Ir5Al4Ge [P4/mmm], +2% uniaxial strain along [110], other dimensions held / v2-sregTM (remark: doubtful) / density of states within about 0.2 eV of the Fermi level: 0.334 states/eV per atom
monoclinic CsTlK₂I₄ [No. 10] / LDA / electron effective mass: 0.49 m_e
ordered Fe$_{3}$Sn$_{0.5}$Ge$_{0.5}$ [P4/mmm, #123] / MACE-MPA-0 (machine-learned potential) / lowest optical phonon at the zone centre (negative if imaginary): 110.5 cm⁻¹
cristobalite-type PNO [I2$_{1}$2$_{1}$2$_{1}$, #24], +1.6% [100] uniaxial strain, lateral dimensions fixed / r²SCAN / lowest optical phonon at the zone centre (negative if imaginary): 221.7 cm⁻¹ / mean electronic relative permittivity: 3.021 / long-wavelength refractive index (mean over directions): 1.738
LiZrRuAs [F-43m] / MN12-SX / calculated smallest direct gap: 2.048 eV
TiCdAg$_{2}$Te$_{4}$ [I$\bar{4}$2m, #121] / GGA-PBEsol / volume: 31.2 Å³/atom
ZnCd$_{4}$Se$_{2}$Te$_{3}$ [R3m, #160], lattice parameters set to Hg$_{4}$ZnSe$_{2}$Te$_{3}$ values / GGA-PBEsol (remark: without LO-TO splitting) / highest zone-center phonon: 189 cm-1
ZrHfAsP [P$\bar{6}$m2, #187] / MACE-MPA-0 (machine-learned potential) / formation energy: -1.26 eV/atom
Cr$_{3}$C [Immm, #71] / r²SCAN / volume: 10.2 Å³/atom
AlMnW [I4mm, #107] / GGA-PBEsol / volume: 13.3 Å³/atom
Sb4GaP4As [Imm2] / GGA-PBEsol / calculated band gap: 0.00 eV
Al$_{2}$ZnW [I$\bar{4}$m2, #119], biaxially strained by -1% in the (001) plane / HSE / volume: 14.4 Å³/atom
α-tin, biaxially strained by +1.5% in the (001) plane / GGA-PBEsol / density of states within about 0.2 eV of the Fermi level: 0.083 states/eV per atom / energy relative to the unstrained cell: 2.714 meV/atom / mean in-plane stress, positive in tension: 0.830 GPa
GaVO$_{4}$ (gallium vanadate) [Cmcm, #63] / GGA-PBEsol / static dielectric constant: 10.8
HgZnTe2 [P-4m2], +3% biaxial strain in the (001) plane / PET-OMat-S (machine-learned potential) / energy relative to the unstrained cell: 7.695 meV/atom / mean in-plane stress, positive in tension: 1.220 GPa
CoMn [Pmma, #51], +1% biaxial strain parallel to (001), zero out-of-plane strain / PET-OMat-S (machine-learned potential) (remark: without LO-TO splitting) / highest zone-center phonon: 268 cm-1
B19 IrMo [Pmma, #51], uniaxial strain ∥ [001]: -3% / r²SCAN / density of states within about 0.2 eV of the Fermi level: 0.620 states/eV per atom / mean Fermi velocity: 6.191 10⁵ m/s / uniaxial stress, positive in tension: -16.35 GPa
YPd2Al [P63/mmc], at 9 GPa / r²SCAN / density of states within about 0.2 eV of the Fermi level: 0.521 states/eV per atom
AgTaCu2 [P-6m2] / EAM (force field) (remark: without LO-TO splitting) / highest zone-center phonon: 214 cm-1
ordered ZrIn$_{0.5}$Al$_{0.5}$ [P4/mmm, #123], biaxially strained by -1% in the (100) plane / LDA (remark: without LO-TO splitting) / highest zone-center phonon: 322 cm-1
Ta$_{2}$Se$_{3}$ [P2$_{1}$/m, #11] / GGA-PBEsol / density of states within about 0.2 eV of the Fermi level: 0.379 states/eV per atom
La$_{2}$CaSbN [P4/mmm, #123] / GGA-PBEsol / volume: 24.3 Å³/atom
MgPb$_{3}$S$_{2}$Se$_{2}$ [R$\bar{3}$m, #166] / TASK / electron effective mass: 0.30 m_e
InZnFe$_{4}$Ti$_{6}$ [I4/mmm, #139] / r²SCAN+rVV10 / formation energy: -0.19 eV/atom